DFT results

Calculations on an O atom (in C4H10GaO3; bonded to C and O) of the adsorbed product of the step O-GaEt2* + O3 → O-GaEt(CH2CH2-OOOH)* (earlier: GaEt3 binds at O-H and loses Et as C2H6) on SiO2(101) (α-cristobalite, single SiOH: 4.9 nm⁻²) (θ = 0.61 nm⁻²) with HSE06 ΔSCF on r2SCAN+rVV10 geometries (remark: not checked against measurements; the product may have lower forms; less sure, as electrons probably drifted into a level that the hole pulls down) yield a core-level O 1s binding-energy shift (relative to O bonded to O in gaseous O3) of -2.78 eV. With r2SCAN ΔSCF, we obtain for an O atom (neighbours Zn at 2.03 Å (which has 4 O), Zn at 2.03 Å (4 O), In at 2.12 Å (5 O), In at 2.21 Å (5 O)) in amorphous ternary oxide containing indium and zinc in a mole ratio of 1 to 1 (quenched structure 7, no defects) (remark: not checked against measurements; a learned potential made the glass) a core-level O 1s binding-energy shift (relative to its element's mean in the defect-free film) of 0.37 eV. Calculations on an O atom (of a hydroxyl; neighbours Ga at 1.83 Å (which has 4 O), In at 2.16 Å (6 O), In at 2.26 Å (7 O); H at 1.110 Å; 1.11 Å from the defect) at interstitial H (charge +1; as a hydroxyl; nearest metals Ga at 2.4 Å, Ga at 2.5 Å, In at 2.6 Å, In at 2.6 Å and In at 2.7 Å) in amorphous ternary oxide containing indium and gallium in a mole ratio of 1 to 1 with HSE06 ΔSCF on r2SCAN geometries (remark: a learned potential made the glass; without the cell's charged background, about 0.2 eV higher per unit of positive charge) yield a core-level O 1s binding-energy shift (relative to its element's mean in the defect-free film) of 0.79 eV. With HSE06 ΔSCF, we obtain for an O atom (bonded to 1 C at 1.13 Å; bonded to the added C; 2.1 Å into the amorphous SiO2 from the interface) at interstitial C (charge 0; 1.0 Å into the amorphous SiO2 from the interface) in a stack of SiO2-covered 4H-SiC(1-100) (remark: atoms' shifts narrowly missed their lab check; one small model of the interface; includes a wider rearrangement of the stack; atoms move off their sites) a core-level O 1s binding-energy shift (relative to the mean line inside the amorphous SiO2 without the defect) of 2.19 eV. With LAK ΔSCF on r2SCAN geometries, we obtain for an O atom (bonded to 3 Hf at 2.01 to 2.22 Å; 2.9 Å from the defect's centre; 4.8 Å into the monoclinic HfO2(001) from the electrode's outer plane) at Cl on O's site (2.2 Å into the monoclinic HfO2(001) from the electrode's outer plane) in a stack of monoclinic HfO2(001) between Ti3AlC(001) electrodes (remark: atoms' shifts narrowly missed their lab check; one small model of the interface; the stack's own moments are left out) a core-level O 1s binding-energy shift (relative to the same atom without the defect) of -0.26 eV. With r2SCAN ΔSCF, we obtain for the calcium-hydrogen pair (Ca_{Ga}–H_{i}) in β-gallium oxide (space group No. 12) (charge 0, on the Ga site with 6 O at 1.94 to 2.07 Å, atom: O with 2 Ga at 1.79 to 1.80 Å and 1 Ca at 2.15 Å, 2.2 Å from the defect) (remark: such values missed their lab check) a core-level O 1s binding-energy shift (relative to the same site in the perfect crystal) of -0.73 eV, a core-level O 1s binding-energy shift (relative to the mean over O's sites in the perfect crystal) of -0.61 eV, an initial-state part of the O 1s shift (relative to the same site in the perfect crystal) of -0.86 eV and a final-state (screening) part of the O 1s shift (relative to the same site in the perfect crystal) of 0.13 eV. With LAK ΔSCF on r2SCAN geometries, we obtain for an O atom (neighbours Ga at 1.87 Å (which has 5 O), In at 2.08 Å (4 O), In at 2.21 Å (5 O); 1.61 Å from the defect) at an O vacancy (charge +2; the missing O was bonded to 2 In, 1 Ga and 1 Zn; nearest metals In at 2.1 Å, Ga at 2.4 Å, In at 2.7 Å, Zn at 2.7 Å and In at 3.5 Å) in amorphous In-Ga-Zn-O (In:Ga:Zn = 2:1:1) (remark: not checked against measurements; a learned potential made the glass; without the cell's charged background, about 0.2 eV higher per unit of positive charge) a core-level O 1s binding-energy shift (relative to its element's mean in the defect-free film) of 0.65 eV. With HSE06 ΔSCF on r2SCAN geometries, we obtain for an O atom (of a hydroxyl; neighbours Ga at 1.97 Å (which has 4 O), Ga at 1.97 Å (5 O); H at 0.983 Å; 0.98 Å from the defect) at interstitial H (charge +1; as a hydroxyl; nearest metals Ga at 2.4 Å, Ga at 2.4 Å, Ga at 2.7 Å, In at 3.1 Å and Ga at 3.1 Å) in amorphous In-Ga-Zn-O (In:Ga:Zn = 1:4:1) (remark: a learned potential made the glass; without the cell's charged background, about 0.2 eV higher per unit of positive charge) a core-level O 1s binding-energy shift (relative to its element's mean in the defect-free film) of 1.53 eV. Calculations on an O atom (bonded to Ru) of intact adsorbed RuO4 on clean (0001) surface of hexagonal La2O3 (θ = 0.83 nm⁻²) with HSE06 ΔSCF on r2SCAN+rVV10 geometries (remark: not checked against measurements; a little less sure, as it converged slowly) yield a core-level O 1s binding-energy shift (relative to O bonded to Ru in gaseous RuO4) of -4.12 eV. With HSE06 ΔSCF on r2SCAN geometries, we obtain for an O atom (neighbours Ga at 1.84 Å (which has 4 O), Ga at 1.89 Å (4 O), In at 2.35 Å (6 O), In at 2.54 Å (3 O); 3.66 Å from the defect) at an O vacancy holding one H (charge -1; as H on metal; the missing O was bonded to 1 In and 3 Ga; nearest metals Ga at 1.7 Å, Ga at 1.9 Å, Ga at 2.2 Å, In at 2.5 Å and Ga at 3.4 Å) in amorphous ternary oxide containing indium and gallium in a mole ratio of 1 to 2 (remark: not checked against measurements; a learned potential made the glass; it may ionize in a larger cell; metals trap two of the electrons, and in HSE06 such forms are almost never as stable as charge +1; without the cell's charged background, about 0.2 eV higher per unit of positive charge) a core-level O 1s binding-energy shift (relative to its element's mean in the defect-free film) of -0.21 eV. Calculations on Y on Zr's site next to interstitial H in ZrSiO4 (space group I41/amd) (charge 0, atom: O with 1 Si at 1.61 Å, 1 Y at 2.20 Å and 1 Zr at 2.20 Å, 2.2 Å from the defect) with HSE06 ΔSCF on r2SCAN geometries (remark: such values missed their lab check) yield a core-level O 1s binding-energy shift (relative to the perfect crystal) of -0.35 eV. With r2SCAN ΔSCF, we obtain for an O atom (neighbours Ga at 1.87 Å (which has 5 O), Ga at 1.97 Å (4 O), In at 2.03 Å (6 O); 3.56 Å from the defect) at an O vacancy (charge 0; the missing O was bonded to 4 Ga; nearest metals Ga at 1.9 Å, Ga at 1.9 Å, Ga at 2.4 Å, Ga at 2.8 Å and Ga at 3.1 Å) in amorphous ternary oxide containing indium and gallium in a mole ratio of 1 to 5 (remark: not checked against measurements; a learned potential made the glass; includes a lasting rearrangement of the glass) a core-level O 1s binding-energy shift (relative to its element's mean in the defect-free film) of -0.78 eV. With r2SCAN ΔSCF on HSE06 geometries, we obtain for an O atom (bonded to 2 Si at 1.62 to 1.67 Å with an angle of 137°; 3.2 Å from the defect's centre; 0.8 Å into the amorphous SiO2 from the interface) at interstitial H (charge -1; 2.4 Å into the amorphous SiO2 from the interface) in a stack of SiO2 on Si(111) (remark: atoms' shifts narrowly missed their lab check; one small model of the interface; a bond of the stack has broken) a core-level O 1s binding-energy shift (relative to the mean line inside the amorphous SiO2 without the defect) of -1.46 eV. Calculations on an O atom (of a hydroxyl; neighbours In at 2.13 Å (which has 6 O), Ga at 2.20 Å (5 O), In at 2.25 Å (6 O); H at 0.974 Å; 0.97 Å from the defect) at interstitial H (charge +1; as a hydroxyl; nearest metals Ga at 2.2 Å, In at 2.6 Å, In at 2.6 Å, In at 2.7 Å and In at 2.7 Å) in amorphous ternary oxide containing indium and gallium in a mole ratio of 3 to 1 with r2SCAN ΔSCF (remark: a learned potential made the glass; without the cell's charged background, about 0.2 eV higher per unit of positive charge) yield a core-level O 1s binding-energy shift (relative to its element's mean in the defect-free film) of 1.81 eV. With PBEsol ΔSCF on r2SCAN geometries, we obtain for an O atom (bonded to 1 Al at 1.77 Å and 3 Mo at 2.08 to 2.22 Å; 3.2 Å from the defect's centre; 1.3 Å outside the electrode's outer plane) at C on O's site (0.9 Å outside the electrode's outer plane) in a stack of amorphous Al2O3 between Mo(110) electrodes with 6.2 more O per nm² (remark: atoms' shifts narrowly missed their lab check; one small model of the interface; the stack has a lower, rebuilt form; includes a wider rearrangement of the stack; atoms move off their sites) a core-level O 1s binding-energy shift (relative to the same atom without the defect) of -0.33 eV, an initial-state part of the O 1s shift (relative to the same atom without the defect) of -0.34 eV and a final-state (screening) part of the O 1s shift (relative to the same atom without the defect) of 0.01 eV. With PBEsol ΔSCF on r2SCAN+rVV10 geometries, we obtain for an O atom (bonded to C, and to Si of the surface; accepting an H bond from O) of intact adsorbed MeCHO on amorphous Si2N2O with 1.7 NH2, 3.4 OH and 3.4 NH per nm² (coverage 0.85 per nm²) (remark: not checked against measurements; one small patch, and a learned potential made the glass; the surface is metastable, as it has a lower form; at best metastable, as a reacted form is lower) a core-level O 1s binding-energy shift (relative to O bonded to C in gaseous MeCHO) of -1.51 eV. With r2SCAN ΔSCF, we obtain for an O atom (neighbours Ga at 1.87 Å (which has 4 O), Zn at 1.95 Å (4 O), Zn at 2.24 Å (5 O), In at 2.26 Å (6 O); 2.58 Å from the defect) at an O vacancy (charge +2; the missing O was bonded to 1 In, 1 Ga and 2 Zn; nearest metals Zn at 2.2 Å, Zn at 2.4 Å, Ga at 2.5 Å, In at 2.6 Å and Ga at 3.5 Å) in amorphous InGaZnO4 (remark: not checked against measurements; a learned potential made the glass; without the cell's charged background, about 0.2 eV higher per unit of positive charge) a core-level O 1s binding-energy shift (relative to its element's mean in the defect-free film) of 0.47 eV. With LAK ΔSCF on r2SCAN geometries, we obtain for an O atom (neighbours Ga at 1.84 Å (which has 4 O), Zn at 2.04 Å (5 O), Zn at 2.17 Å (4 O), In at 2.22 Å (4 O); 2.71 Å from the defect) at an O vacancy (charge 0; the missing O was bonded to 2 In and 2 Zn; nearest metals In at 1.6 Å, In at 1.8 Å, Zn at 2.3 Å, Zn at 2.5 Å and Zn at 3.2 Å) in amorphous In-Ga-Zn-O (In:Ga:Zn = 3:1:1) (remark: not checked against measurements; a learned potential made the glass; includes a lasting rearrangement of the glass) a core-level O 1s binding-energy shift (relative to its element's mean in the defect-free film) of 0.02 eV. Calculations on an O atom (of a hydroxyl; neighbours In at 2.15 Å (which has 6 O), In at 2.17 Å (5 O), In at 2.40 Å (6 O); H at 0.994 Å; 0.99 Å from the defect) at interstitial H (charge +1; as a hydroxyl; nearest metals In at 2.6 Å, Ga at 2.6 Å, In at 2.7 Å, In at 3.1 Å and In at 3.2 Å) in amorphous In-Ga-Zn-O (In:Ga:Zn = 2:1:3) with LAK ΔSCF on r2SCAN geometries (remark: a learned potential made the glass; includes a lasting rearrangement of the glass; without the cell's charged background, about 0.2 eV higher per unit of positive charge) yield a core-level O 1s binding-energy shift (relative to its element's mean in the defect-free film) of 1.38 eV. With r2SCAN ΔSCF, we obtain for a gold substitutional on zirconium in monoclinic zirconia (charge -3, atom: O with 2 Zr at 2.00 to 2.22 Å, 1 Au at 2.01 Å and 1 O at 2.45 Å, 2.0 Å from the defect) (remark: such values missed their lab check) a core-level O 1s binding-energy shift (relative to the same site in the perfect crystal) of -0.47 eV, a core-level O 1s binding-energy shift (relative to the mean over O's sites in the perfect crystal) of -0.69 eV, an initial-state part of the O 1s shift (relative to the same site in the perfect crystal) of -0.25 eV and a final-state (screening) part of the O 1s shift (relative to the same site in the perfect crystal) of -0.22 eV. Calculations on an O atom (of a hydroxyl; neighbours Ga at 1.88 Å (which has 4 O), Zn at 2.07 Å (5 O); H at 0.969 Å; 0.97 Å from the defect) at interstitial H (charge +1; as a hydroxyl; nearest metals Ga at 2.4 Å, Zn at 2.5 Å, Ga at 2.8 Å, Zn at 2.9 Å and Ga at 3.1 Å) in amorphous In-Ga-Zn-O (In:Ga:Zn = 3:2:1) with r2SCAN ΔSCF (remark: a learned potential made the glass; without the cell's charged background, about 0.2 eV higher per unit of positive charge) yield a core-level O 1s binding-energy shift (relative to its element's mean in the defect-free film) of 1.62 eV. Calculations on a palladium substitutional on germanium in rutile germanium dioxide (space group No. 136) (charge 0, atom: O with 2 Ge at 1.86 to 1.89 Å and 1 Pd at 1.96 Å, 2.0 Å from the defect) with HSE06 ΔSCF on r2SCAN geometries (remark: such values missed their lab check) yield a core-level O 1s binding-energy shift (relative to the perfect crystal) of -0.16 eV. Calculations on an O atom (of a hydroxyl; neighbours Zn at 2.01 Å (which has 5 O), Ga at 2.16 Å (5 O), In at 2.31 Å (5 O); H at 0.967 Å; 0.97 Å from the defect) at interstitial H (charge -1; as a hydroxyl; nearest metals Zn at 2.4 Å, In at 2.5 Å, In at 2.5 Å, Ga at 2.7 Å and Ga at 2.7 Å) in amorphous In-Ga-Zn oxide (In:Ga:Zn = 2:3:1) with LAK ΔSCF on r2SCAN geometries (remark: a learned potential made the glass; metals trap two of the electrons, and in HSE06 such forms are almost never as stable as charge +1; without the cell's charged background, about 0.2 eV higher per unit of positive charge) yield a core-level O 1s binding-energy shift (relative to its element's mean in the defect-free film) of 1.12 eV. Calculations on an O atom (neighbours Ga at 1.97 Å (which has 4 O), Zn at 1.97 Å (4 O), Ga at 1.98 Å (4 O), Zn at 2.13 Å (4 O); 2.61 Å from the defect) at an O vacancy holding two H (charge 0; as two H on metals; the missing O was bonded to 2 Ga and 1 Zn; nearest metals Ga at 1.8 Å, Zn at 2.0 Å, Zn at 3.0 Å, Zn at 3.1 Å and Ga at 3.2 Å) in amorphous ternary oxide containing gallium and zinc in a mole ratio of 1 to 1 with r2SCAN ΔSCF (remark: not checked against measurements; a learned potential made the glass; includes a lasting rearrangement of the glass) yield a core-level O 1s binding-energy shift (relative to its element's mean in the defect-free film) of 0.44 eV.